Simulation summary

HISS gives Ba2ZnF6 (space group P-3m1, no. 164) (uniaxial [0001] strain of -1.5%) a calculated bandgap energy of 9.5 eV.